Simulation summary

Crystal	Case	Functional	E_mix (reference: InS and InTe sheets of the same type) [meV per atom]
In₄TeS₃	freestanding sheet	PET-OMAD-S (machine-learned potential)	5.394